Simulation summary

Compound; Symmetry; System; Method; Remark; Result; expt.
Mg4TeSe3; R3m; -; r2SCAN; -; hole conductivity effective mass (directional harmonic mean) 0.540 m_0; -
HfSSe; P3̄m1; at 8 GPa; LDA; -; mean atomic volume 19.2 Å3/atom; -
In₅Ga₃Te₈; C2; -; r2SCAN; doubtful; CBM effective mass 0.17 m_0; -
MnBi₂Te₄; -; 2D form, +3% biaxial strain in its plane; RPBE; -; theoretical band gap 0.57 eV; -
Mg₄ZnS₅; I4/m; -; PBE; without LO-TO splitting; maximum zone-center phonon frequency (no LO-TO splitting) 286 cm-1; -
ZrAl; P4/mmm; -; vdW-DF-cx; -; "DOS near E_F (about ±0.2 eV) 0.745 states/eV per atom; average electron speed at the Fermi level 4.914 10⁵ m/s"; -
tantalum nitride; P6̄2m; -1% biaxial strain in the (0001) plane; revTPSS; -; "DOS near E_F (about ±0.2 eV) 0.093 states/eV per atom; strain energy 4.998 meV per atom; average in-plane stress (tensile positive) -6.971 GPa"; -
VWGe₂Si₂; P4/mmm; -; SevenNet-0 (machine-learned potential); -; mean atomic volume 14.1 Å3/atom; -
BiTeCl; -; sheet, +1.6% uniaxial strain along a shortest lattice vector, other dimensions held; PBEsol; doubtful; electron affinity χ 4.21 eV; -
C40 vanadium disilicide; P6₂22; +3% biaxial strain in the (0001) plane, other dimensions held; PBE; -; DOS near E_F (about ±0.2 eV) 0.567 states/eV per atom; -
W₂NiP₃; C2/m; -; PBE; -; max. atomic spin moment m_s 0.000 Bohr magnetons; -
lanthanum aluminate; I4/mcm; +2% biaxial strain in the (001) plane; PBE; -; ε_s 36.1; unstrained LaAlO3 (rhombohedral): static permittivity = 24 (microwave frequencies)